Computed values

formula; space group; system; method; remark; result; experiment
(010) Hg₂MgSeTe₂ surface; Cm, monoclinic; 9.0 Å film; HSE06; -; calculated smallest direct gap 1.897 eV; -
Rb2KTaNb2O9; P3m1; -; LDA; -; volume 12.7 Å³ per atom; -
CuIn4AlO8; F-43m; -; r²SCAN; -; "density of states within about 0.4 eV of the Fermi level 0.388 states/eV per atom; spin polarisation near the Fermi level -37.58 %; largest spin moment on one atom 0.177 μB"; -
(100) Ga₅Mn₂ surface; P4/mbm, tetragonal; 8.7 Å film; GGA-PBEsol; -; net moment 0.67 μB per atom; -
MgPt₇Ge₂Bi₂; Fmmm, orthorhombic; -; SG4; -; density of states within about 0.4 eV of the Fermi level 0.553 states/eV per atom; -
Ba5AuAg4; P4/mmm; (110) surface, 5.6 Å film; HISS; doubtful: it includes the strain energy of another functional's geometry; surface energy 0.37 J/m²; -
HgCd₃Te₄; I4̄2m, tetragonal; Te-site Se, 1 in 16; DD-RSH-CAM; -; "calculated widest gap near the Fermi level 1.238 eV; calculated gap between filled and empty levels 1.238 eV"; Cd0.75Hg0.25Te (alloy, F-43m): optical gap 1.15 eV (film, electrodeposited as x = 0.72, annealed at 300 C with Hg loss, optical absorption)
MoCu₂O₅; C2/m, monoclinic; neutral vacant O site (4-fold site), 32-atom cell; HSE06; doubtful; calculated widest gap near the Fermi level 0.751 eV; -
AlPt₃; I4/mcm, tetragonal; Al-site Pd, 25% Pd; HSE12s; -; density of states within about 0.4 eV of the Fermi level 0.628 states/eV per atom; -
YInSeS2; Cm; -; PET-MAD-S 1.6+D3(BJ) (machine-learned potential); -; volume 26.5 Å³ per atom; -
YRu2GeSi; I4mm; -; GGA-PBEsol; -; bulk modulus 156 GPa; -
VPtB; Cmcm; -; r2SCAN+SOC; -; density of states within about 0.2 eV of the Fermi level 0.564 states/eV per atom; -
(101̄0) Zn₃NiZr₂ surface; P6₃/mmc, hexagonal; 13.2 Å film; BEEF-vdW; -; density of states within about 0.2 eV of the Fermi level 1.034 states/eV per atom; -
ZnBi2O4; C2/m; (010) surface, 3.4 Å film; HSE06; -; ionization potential 6.50 eV; -
CuAsF₅; C2/c, monoclinic; -; r2SCAN+D4; "not the ground state; doubtful"; mean electron mass 2.90 electron masses; -
(110) AuLa₂Ge surface; P4/mmm, tetragonal; 5.1 Å film; BLYP; -; density of states within about 0.2 eV of the Fermi level 1.153 states/eV per atom; -
AlIn₇P₂Sb₆; Pm, monoclinic; In-site Mg (site 3 of 7), 1 in 14; PET-OMat-S (machine-learned potential); -; substitution energy -0.18 eV; -
Al₄GaInAs₆; Pm, monoclinic; neutral Ga-on-As antisite defect (site 5 of 6), 24-atom cell; AK13; -; largest spin moment on one atom 0.424 μB; -
Zr₆NO; P3̄1c, trigonal; O-site P, 1 in 4; r2SCAN+D3(BJ)-ATM; -; density of states within about 0.4 eV of the Fermi level 0.627 states/eV per atom; -
(112̄0) ZrSnBr₆ surface; R3̄, rhombohedral; 17.1 Å film; r²SCAN; -; electron affinity 4.92 eV; -
IrBiSe; P213; Te substituting for Bi, 1 in 8; HSE06; -; "calculated widest gap near the Fermi level 0.997 eV; calculated gap between filled and empty levels 0.000 eV"; -
Si7C3; Cm; Sb substituting for Si (site 4 of 7), 1 in 21; GFN1-xTB (tight binding); -; density of states within about 0.4 eV of the Fermi level 0.141 states/eV per atom; -
(100) Ga₃Re surface; P4₂/mnm, tetragonal; 6.5 Å film; r²SCAN; -; work function 4.29 eV; -
Li₃PTe₂Se₂; Pc, monoclinic; -; SOGGA; -; "hole mass (harmonic mean over directions) 1.062 m_e; energy of mixing from Li3PSe4 and Li3PTe4 in the Pmn21 structure 4.480 meV/atom"; -